O/Mo(110) (2×1), 0.5 ML in threefold hollow sites, band of the symmetric Mo-N stretch of N bonded to two C and two Mo (mixed with the torsion of CH3 bonded to N; motion of the slab's own bonds; one mode per cell) at the reacting site after the step SiMe3(NMe2) → SiMe3* + NMe2*, 1.1 nm² surface cell / PBEsol (remark: the product may have lower forms) / average interatomic distance in the bonds that stretch 2.160 angstrom
hexagonal ZnO (zinc(II) oxide) (space group P6$_3$mc, hexagonal), Cu interstitial at the c-screw threading dislocation, b = [0001], line direction [0001], lowest-energy core found, one defect every 10.4 Å along the line / dielectric-dependent r²SCAN hybrid on r²SCAN geometries (remark: the same calculation in r2SCAN missed its lab check in Si) / binding energy to the dislocation in charge state +1 (positive = attractive) 2.69 eV
Si(100)-(2×1), with one Cl on each dimer atom, surface Si atom (bonded to 3 Si, and to I of the adsorbate; 1.9 Å below the adsorbate-free surface's top heavy atom) beside reacted TiI4 (split into ClI3Ti (with Cl from the slab, with no bond to the surface) and I (on Si)), coverage 0.85 per nm² / PBEsol ΔSCF on r²SCAN+rVV10 geometries (remark: its lab check passed, but had no case like this; other products may be lower) / Si 2p3/2 binding energy (referenced to the vacuum level of the adsorbate-free surface, calibrated to one measured line) 105.56 eV / Si 2p3/2 binding energy shift relative to the substrate peak 0.55 eV
gallium zinc oxide (amorphous, 5 Ga per 1 Zn), O atom (bonded to 2 Ga and 2 Zn; 2.61 Å from the defect) at an O vacancy holding one H (charge -1; as H on metal; the missing O was bonded to 2 Ga and 2 Zn; nearest metals Zn at 1.6 Å, Ga at 1.8 Å, Ga at 2.1 Å, Zn at 2.2 Å and Ga at 3.2 Å) / LAK on r²SCAN geometries (remark: such values missed their lab check; a learned potential made the glass; metals trap two of the electrons) / ¹⁷O QCC (C_Q) 3.56 MHz
bare (0001) surface of α-Al$_2$O$_3$, surface Al atom (bonded to 3 O, and to P of the adsorbate; 0.2 Å above the adsorbate-free surface's top heavy atom) beside intact adsorbed PCl3, surface coverage 0.73 nm⁻² / PBEsol ΔSCF on r²SCAN+rVV10 geometries (remark: its lab check passed, but had no case like this; its calibration, in a metal, may not carry over; at best metastable, as a reacted form is lower) / Al 2p3/2 binding energy (referenced to the vacuum level of the adsorbate-free surface, calibrated to one measured line) 78.33 eV
amorphous In-Ga-Zn-O (In:Ga:Zn = 2:1:3), H atom (of a hydroxyl; nearest O at 0.975 and 2.30 Å; its O has Ga at 1.98 Å (which has 4 O), Zn at 2.25 Å (5 O), In at 2.29 Å (6 O)) at interstitial H (charge +1; as a hydroxyl; nearest metals Ga at 2.4 Å, Zn at 2.6 Å, Zn at 2.7 Å, In at 2.7 Å and Ga at 3.0 Å) / HSE06 on r²SCAN geometries (remark: such values missed their lab check, which had only other elements; a learned potential made the glass) / nuclear quadrupole coupling constant C_Q of ²H 0.273 MHz / asymmetry η$_Q$ of the quadrupole coupling tensor 0.06
β-silicon carbide, vacancy-tin pair (V$_{Si}$–Sn$_{Si}$), in the lowest-energy configuration along its migration path / HSE06 (remark: not checked against measurements) / lowest of the three principal elastic dipole components, charge +1, Fermi level pinned to the VBM (positive = lattice dilation) -17.7 eV / intermediate principal value of the elastic dipole tensor (positive = expansive) for charge state +1, Fermi level at the VBM -6.8 eV / elastic dipole tensor, max. principal value (q = +1, E$_F$ at VBM, > 0 for expansion) 14.9 eV
β-Si$_3$N$_4$(0001) (6.0 NH$_2$/nm², 6.0 NH/nm²), C atom (in C4H12N2Si; bonded to 2 H and N) of the adsorbed product of the step N-SiH(NMe2)2* + H → N-SiH(NMe2)(NMeCH2)* + H2 (earlier: SiH(NMe2)3 binds at N-H and loses NMe2 as HNMe2), surface coverage 0.67 nm⁻² / r²SCAN on r²SCAN+rVV10 geometries (remark: the product may have lower forms) / Q$_{Bader}$ of C (ground state) 0.32 e / local spin magnetic moment on C in the ground state 0.38 μ_B
amorphous In-Ga-Zn-O (In:Ga:Zn = 5:1:3), Zn atom (bonded to 5 O at 2.00 to 2.17 Å), non-defective cell, melt-quench realization 6 / r2SCAN (remark: such values missed their lab check; a learned potential made the glass) / electric quadrupole interaction constant C_Q(⁶⁷Zn) -11.3 MHz / asymmetry η$_Q$ of the quadrupole coupling tensor 0.81
amorphous In-Ga-Zn-O (In:Ga:Zn = 1:4:1), Ga atom (bonded to 5 O; 3.91 Å from the defect) at an O vacancy (charge 0; the missing O was bonded to 1 In and 3 Ga; nearest metals Ga at 1.5 Å, Ga at 2.0 Å, Ga at 2.4 Å, In at 2.5 Å and Ga at 3.2 Å) / r2SCAN (remark: such values missed their lab check; a learned potential made the glass) / ⁷¹Ga C_Q -15.4 MHz / asymmetry η$_Q$ of the quadrupole coupling tensor 0.57
Sn substituting for Si at the (113) twin boundary in C54 TiSi$_2$, 1.4 solute atoms per nm², with a the shortest axis and c the longest / LAK + Landauer transport (remark: the same calculation in r2SCAN missed its lab check on pure metals' clean boundaries; may not be converged) / ΔRA relative to the clean boundary 0.080 fΩ m² / area-specific resistance 1.74 fΩ m² / average probability of electron reflection 51.3 % / area-normalised Landauer conductance, G/A 0.2943 ×10¹⁵ S/m²
monoclinic HfO2 (space group P21/c), Ba on Hf's site next to interstitial H, in its lowest form at each charge / HSE06 (remark: not checked against measurements) / relaxation volume at charge -3, Fermi level at the top of the valence band 21.5 Å³ / trace of the relaxation volume tensor for q = -3, E$_F$ at the CBM 21.4 Å³ / ∂E^f/∂ε$_{biax}$, (001) plane, tensile ε > 0, q = -3, E$_F$ = VBM -394 meV/% / slope of defect formation energy vs. tensile strain, uniaxial stress along [100], charge -3, Fermi level at the valence band edge -196 meV/%
aqueous reaction Si(NH$_2$)F$_2$-N(SiH$_3$)$_2$ + F⁻ + NH$_4$⁺ (Si–N cleavage, silicon nitride cluster model), explicit solvation by 3 extra waters, 1 molar etchant in preassociated form, associative channel / PBE0-D3(BJ)/SMD//B3LYP-D4 (remark: this method missed its lab check) / Gibbs free energy of the reactant complex relative to the separated reactants at 25 °C 23.0 kJ/mol / free-energy difference at 25 °C (first intermediate, an adduct, minus separated reactants) -6.9 kJ/mol / relative Gibbs energy of TS2 (hydrogen transfer, 25 °C, separated reactants as zero) -0.2 kJ/mol / relative Gibbs energy of the adduct INT2 (25 °C, separated reactants as zero) -4.6 kJ/mol / free energy of the third transition state (Si–O bond forming, hydrogen transfer) with respect to the isolated reactants at 25 °C 16.8 kJ/mol / Gibbs energy ΔG at 25 °C of the third intermediate (an adduct) referenced to infinitely separated reactants -36.7 kJ/mol
α-gallium(III) nitride, cadmium-cadmium pair (Cd$_{Ga}$–Cd$_{Ga}$), charge +1, spin 3/2, about C1 symmetry, nucleus: Cd with 4 N at 2.12 to 2.23 Å, part of the defect, 2.17 Å from the atom with the most spin / HSE06 (remark: the isotropic part lacks core polarization) / smallest-magnitude principal value of the ¹¹¹Cd hyperfine tensor 240 MHz / ¹¹¹Cd principal hyperfine coupling of intermediate magnitude 261 MHz / largest-magnitude principal value of the ¹¹¹Cd hyperfine tensor 285 MHz
amorphous In-Ga-Zn-O (In:Ga:Zn = 5:1:6), Zn atom (bonded to 4 O at 1.91 to 1.98 Å), non-defective cell, melt-quench realization 6 / HSE06 on r²SCAN geometries (remark: such values missed their lab check; a learned potential made the glass) / electric quadrupole interaction constant C_Q(⁶⁷Zn) -8.3 MHz
reaction NiCp2* → Ni(cyclo[CCHCHCHCH])(Cp)* + H* on Ni/Si-terminated NiSi(111) precovered with 5.2 CH3 per nm², supercell area of 1.54 nm² / harmonic transition-state theory on r²SCAN+rVV10//rev-vdW-DF2 (remark: the same calculation in rev-vdW-DF2 missed its lab check on clean surfaces' barriers; the barrier may be too high, as the path starts above the reactants' lowest state; the layer rearranges into a higher form than its reference, and a lower one may exist; may be too fast, as any rise to the separated fragments isn't counted) / base-10 logarithm of the forward reaction rate constant in s⁻¹ at 200 °C -0.4 / base-10 logarithm of the forward reaction rate constant in s⁻¹ at 300 °C 2.0 / base-10 logarithm of the forward reaction rate constant in s⁻¹ at 400 °C 3.7 / log10 of the reactive sticking probability at 300 °C, assuming no blocking by the layer -14.5
reactant complex of the gas-phase ligand exchange Hf(N(CH3)2)4 + SiH2I2 → Hf(N(CH3)2)3I + SiH2IN(CH3)2, singlet spin state / ωB97X-D3(BJ) / silicon–nitrogen distance for the bond that the reaction forms 1.93 angstrom / MBO of the Si–N bond that forms in the reaction 0.70
amorphous In-Ga-Zn-O (In:Ga:Zn = 2:1:2), Zn atom (bonded to 4 O; 3.85 Å from the defect) at an O vacancy with one H 3.5 Å away (charge -1; as H on metal; the missing O was bonded to 1 In, 1 Ga and 1 Zn; the metals nearest to the vacant site are Zn at 1.7 Å, In at 1.9 Å, In at 2.4 Å, Zn at 3.3 Å and In at 3.4 Å) / HSE06 on r²SCAN geometries (remark: such values missed their lab check; a learned potential made the glass; it may ionize in a larger cell; metals trap two of the electrons, and in HSE06 such forms are almost never as stable as charge +1) / electric quadrupole interaction constant C_Q(⁶⁷Zn) -17.9 MHz
MoOCl$_4$* → MoCl$_4$* + O* on Si-terminated Mo$_3$Si(110) with 8.9 Si/nm² preadsorbed, supercell area of 1.35 nm² / harmonic transition-state theory on optB88-vdW//rev-vdW-DF2 (remark: the same calculation in rev-vdW-DF2 missed its lab check on clean surfaces' barriers; the surface itself rearranges; only an estimate, as no saddle converged; may be too fast, as any rise to the separated fragments isn't counted) / log10 of the reactive sticking probability at 300 °C 0.0
HfZrO$_4$ (HZO) (space group Pc, monoclinic), nitrogen in an interstitial position (N$_{i}$), total spin moment of 1 μB in the +4 charge state and 0 μB in the +3 charge state, with a metastable structure in the +4 charge state / DD-r²SCAN (remark: one charge is never the lowest (negative U); the host also self-traps holes; such values missed their lab check) / vertical excitation energy from the VBM to the defect level, initial charge state +4 1.91 eV
wurtzite aluminum nitride, sulfur-beryllium pair (S$_{N}$–Be$_{Al}$), charge 0, atom: Al with 3 N at 1.85 to 1.86 Å and 1 S at 2.24 Å, 2.2 Å from the defect / HSE06 ΔSCF on r²SCAN geometries (remark: such values missed their lab check, which had only other elements) / Al 2p binding energy shift with respect to the pristine bulk 0.19 eV
Ge_3≡Ge• plus NH$_2$ near the Ge(001) interface with GeO$_2$, d$_{int}$ = 0.8 Å (in Ge, from interface #1) / r2SCAN (remark: one site in one model; shallow levels aren't counted; a lower structure may be missing) / most stable charge state over the full Ge bandgap 0.00 e
initially clean, siloxane-terminated α-quartz SiO$_2$(0001) with 0.7 O/nm² replaced by Cl (2 Cl per O), reaction O(surface) + Cl2(g) → 2 Cl(surface) + 1/2 O2(g), 1.44 nm² supercell / HSE06//r²SCAN+rVV10 (remark: not checked against measurements; a rebuilt layer, which a real surface needn't reach) / mean differential reaction energy over the range from zero to this coverage 0.57 eV
CH$_2$C(O)O/Rh(100) adsorption system / rev-vdW-DF2 (remark: this method missed its lab check) / formation energy (gas-phase references: CH$_4$, H$_2$O, H$_2$) 1.82 eV